Within r²SCAN, orthorhombic Al2NiTm [#63] is found to have a unscreened plasma energy of free electrons of 4.06 eV, a least unscreened plasma energy over polarisations of 3.22 eV, a lowest plasmon of 15.39 eV, a plasmonic quality −ε1/ε2 at 633 nm of 0.11, a sunlight absorbed by an opaque piece of 43 % and a daylight through a 10 nm film of 24 %.
Within r²SCAN, hexagonal Ga2Gd [#191] is found to have a bulk modulus of 80 GPa.